First-principles data

## RbMnSe2 (I-4m2)
PBE results
E$_f$: -0.67 eV per atom

## PbGeS$_3$ (P2$_1$/c, no. 14)
r2SCAN results
E$_f$: -0.53 eV per atom

## Sr$_4$Be$_3$Ge$_3$F$_2$ (R3m, no. 160)
r2SCAN results
E$_f$: -1.37 eV per atom

## Pd$_3$In$_2$ (Pnma, no. 62)
r2SCAN results
E$_f$: -0.56 eV per atom

## SrCaOI2 (C2/m)
r2SCAN+rVV10 results
E$_f$: -2.40 eV per atom

## Lu$_2$IrIn$_8$ (P4/mmm, no. 123), no spin
r2SCAN results
E$_f$: -0.42 eV per atom

## Pb2CoTeO6 (P21/c)
r2SCAN+U results
E$_f$: -1.31 eV per atom

## TaIrGa (P6$_3$/mmc, no. 194)
PBE results
E$_f$: -0.46 eV per atom

## Rb$_4$ZnSb$_2$ (R$\bar{3}$m, no. 166)
PBE results
E$_f$: -0.43 eV per atom

## YCdSn (P63/mmc)
r2SCAN results
E$_f$: -0.58 eV per atom

## Sr$_3$OsO$_6$ (P2$_1$/c, no. 14)
r2SCAN results
E$_f$: -2.43 eV per atom

## MoRePt$_2$ (Pmm2, no. 25)
r2SCAN results
E$_f$: -0.23 eV per atom

## TiFe$_4$Al$_8$ (I4/mmm, no. 139)
r2SCAN results
E$_f$: -0.32 eV per atom

## Mn$_6$P$_2$Se$_3$ (R3m, no. 160)
r2SCAN+rVV10 results
E$_f$: -0.68 eV per atom

## Li5Yb2PbBi2 (I4mm)
r2SCAN+rVV10 results
E$_f$: -0.68 eV per atom

## CoMn$_2$O$_4$ (I4$_1$/a, no. 88)
r2SCAN+U results
E$_f$: -1.83 eV per atom

## Tl$_2$ZnCl$_4$ (I$\bar{4}$2m, no. 121)
r2SCAN results
E$_f$: -1.27 eV per atom

## CsPb2InO6 (C2/m)
r2SCAN+rVV10 results
E$_f$: -1.36 eV per atom

## HgAu$_2$SiTe$_4$ (I$\bar{4}$, no. 82)
r2SCAN+rVV10 results
E$_f$: -0.05 eV per atom

## Rb3SbBrCl5 (P1), no spin
r2SCAN+rVV10 results
E$_f$: -1.76 eV per atom

## IrSCl (R3m, no. 160)
r2SCAN+rVV10 results
E$_f$: -0.58 eV per atom

## Zr2IBr3 (Pm)
r2SCAN+rVV10 results
E$_f$: -1.37 eV per atom

## CaEu$_2$H$_6$ (I4/mmm, no. 139)
r2SCAN+rVV10 results
E$_f$: -0.67 eV per atom

## LaGdO3 (P3m1)
r2SCAN+rVV10 results
E$_f$: -3.73 eV per atom

## Hg$_3$Te$_2$Cl$_2$ (I2$_1$3, no. 199)
r2SCAN results
E$_f$: -0.54 eV per atom

## Ba$_3$Fe$_3$O$_8$ (P$\bar{3}$m1, no. 164)
r2SCAN results
E$_f$: -2.26 eV per atom

## Ti2TcAl (Fm-3m)
r2SCAN results
E$_f$: -0.52 eV per atom

## Rb$_2$Ba$_2$As (R$\bar{3}$m, no. 166)
optB86b-vdW results
E$_f$: -0.53 eV per atom

## K$_3$V$_3$O$_8$ (P$\bar{3}$m1, no. 164)
r2SCAN+U results
E$_f$: -2.45 eV per atom

## La3Pd4Si4 (Immm)
r2SCAN results
E$_f$: -0.98 eV per atom

## RbRa$_2$Ta$_3$O$_{10}$ (Amm2, no. 38)
r2SCANh results
E$_f$: -3.10 eV per atom

## Gd$_6$Tl$_2$BN (Fm$\bar{3}$m, no. 225)
r2SCAN results
E$_f$: -0.65 eV per atom